Within r²SCAN+rVV10 with HSE06 band edges, P-4m2 InGaSb2(100) [zincblende (110)] on R-3m CaCN2(01-12) is found to have a hole barrier from InGaSb2 into CaCN2 of 1.88 eV and an electron barrier from CaCN2 into InGaSb2 of -2.86 eV.

P4/mmm Ca3BN3(110) on R-3 ZnSnF6(01-12) was studied in r²SCAN+rVV10 with HSE06 band edges, where its hole barrier from Ca3BN3 into ZnSnF6 equals 5.99 eV and its electron barrier from ZnSnF6 into Ca3BN3 equals 0.954 eV.

Within r²SCAN+rVV10 with HSE06 band edges, GaN(110) [F-43m] deposited on SrMg2Sb2(0001) [P-3m1] is found to have a hole barrier from GaN into SrMg2Sb2 of -1.67 eV and an electron barrier from SrMg2Sb2 into GaN of 0.0343 eV.

In2Se3(10-10) [P61] deposited on CuInSe2(110) [I-42d] was studied in r²SCAN+rVV10 with HSE06 band edges, where its hole barrier from In2Se3 into CuInSe2 equals -0.825 eV and its electron barrier from CuInSe2 into In2Se3 equals 0.298 eV.

Within r²SCAN+rVV10 with HSE06 band edges, CoF2(101) [P42/mnm] deposited on GeS(100) [Pnma] is found to have a hole barrier from CoF2 into GeS of -2.48 eV and an electron barrier from GeS into CoF2 of 0.803 eV.

Within r²SCAN+rVV10 with HSE06 band edges, Pnma Sr3SiO(100) on Pm-3m BaSnO3(110) is found to have a hole barrier from Sr3SiO into BaSnO3 of 3.30 eV and an electron barrier from BaSnO3 into Sr3SiO of 1.40 eV.

KMgF3(100) [Pm-3m] deposited on BaSnO3(110) [Pm-3m], coincidence cell 2 was studied in r²SCAN+rVV10 with HSE06 band edges, where its hole barrier from KMgF3 into BaSnO3 equals -2.95 eV and its electron barrier from BaSnO3 into KMgF3 equals 4.26 eV.

Within r²SCAN+rVV10 with HSE06 band edges, TiCoSb(110) [F-43m] deposited on Ge(110) [Fd-3m], coincidence cell 3 is found to have a hole barrier from TiCoSb into Ge of -0.621 eV and an electron barrier from Ge into TiCoSb of 0.108 eV.

BiOI(001) [P4/nmm] deposited on Bi2OS2(001) [P4/nmm] was studied in r²SCAN+rVV10 with HSE06 band edges, where its hole barrier from BiOI into Bi2OS2 equals -1.54 eV and its electron barrier from Bi2OS2 into BiOI equals -0.464 eV.

YNbO4(010) [C2/c] deposited on B4C(010) [Cm] was studied in r²SCAN+rVV10 with HSE06 band edges, where its hole barrier from YNbO4 into B4C equals -2.79 eV and its electron barrier from B4C into YNbO4 equals -1.39 eV.

Within r²SCAN+rVV10 with HSE06 band edges, Amm2 BaTiO3(100) on P-4m2 AlInP2(001) [zincblende (100)], fit 3 is found to have a hole barrier from BaTiO3 into AlInP2 of -1.99 eV and an electron barrier from AlInP2 into BaTiO3 of -0.657 eV.

Within r²SCAN+rVV10 with HSE06 band edges, P-3m1 La2O3(01-11) on Pnma BaCu2S2(101) is found to have a hole barrier from La2O3 into BaCu2S2 of -2.33 eV and an electron barrier from BaCu2S2 into La2O3 of 0.910 eV.

Within r²SCAN+rVV10 with HSE06 band edges, Ar(111) [Fm-3m] deposited on CeO2(111) [Fm-3m] is found to have a hole barrier from Ar into CeO2 of -4.02 eV and an electron barrier from CeO2 into Ar of 2.91 eV.

GaN(10-10) [P63mc] deposited on MgSiN2(100) [Pna21] was studied in r²SCAN+rVV10 with HSE06 band edges, where its hole barrier from GaN into MgSiN2 equals 0.689 eV and its electron barrier from MgSiN2 into GaN equals -1.70 eV.

Pm-3m Mg3NF3(100) on I-42d AgGaS2(101) was studied in r²SCAN+rVV10 with HSE06 band edges, where its hole barrier from Mg3NF3 into AgGaS2 equals -0.770 eV and its electron barrier from AgGaS2 into Mg3NF3 equals 2.44 eV.

AgGaSe2(101) [I-42d] deposited on Cs2Se3(110) [Cmc21] was studied in r²SCAN+rVV10 with HSE06 band edges, where its hole barrier from AgGaSe2 into Cs2Se3 equals -0.559 eV and its electron barrier from Cs2Se3 into AgGaSe2 equals -0.809 eV.

Within r²SCAN+rVV10 with HSE06 band edges, P-43n Ag3PO4(110) on Fm-3m PbSe(110) is found to have a hole barrier from Ag3PO4 into PbSe of -1.42 eV and an electron barrier from PbSe into Ag3PO4 of 0.0343 eV.

Within r²SCAN+rVV10 with HSE06 band edges, MgS(100) [Fm-3m] deposited on GaN(10-10) [P63mc] is found to have a hole barrier from MgS into GaN of 0.0511 eV and an electron barrier from GaN into MgS of 0.686 eV.

Within r²SCAN+rVV10 with HSE06 band edges, NaBr(100) [Fm-3m] deposited on Y2O3(110) [Ia-3] is found to have a hole barrier from NaBr into Y2O3 of -0.252 eV and an electron barrier from Y2O3 into NaBr of -0.592 eV.

Rb2O(110) [Fm-3m] deposited on CuInSe2(110) [I-42d] was studied in r²SCAN+rVV10 with HSE06 band edges, where its hole barrier from Rb2O into CuInSe2 equals -0.119 eV and its electron barrier from CuInSe2 into Rb2O equals 1.89 eV.

Within r²SCAN+rVV10 with HSE06 band edges, Tb2O2Te(101) [I4/mmm] deposited on P(010) [Cmce] (remark: 4f levels left out) is found to have a hole barrier from Tb2O2Te into P of 0.222 eV and an electron barrier from P into Tb2O2Te of 1.59 eV.

Fd-3m Gd2Sn2O7(110) on Fm-3m CaF2(110) was studied in r²SCAN+rVV10 with HSE06 band edges (remark: 4f levels left out), where its hole barrier from Gd2Sn2O7 into CaF2 equals 2.32 eV and its electron barrier from CaF2 into Gd2Sn2O7 equals -2.61 eV.

Bi2Se3(0001) [R-3m] deposited on BaSnO3(100) [Pm-3m] was studied in r²SCAN+rVV10 with HSE06 band edges, where its hole barrier from Bi2Se3 into BaSnO3 equals 0.785 eV and its electron barrier from BaSnO3 into Bi2Se3 equals -1.58 eV.

ZrO2(110) [Pca21] deposited on Bi4Si3O12(110) [I-43d] was studied in r²SCAN+rVV10 with HSE06 band edges, where its hole barrier from ZrO2 into Bi4Si3O12 equals 0.415 eV and its electron barrier from Bi4Si3O12 into ZrO2 equals 1.08 eV.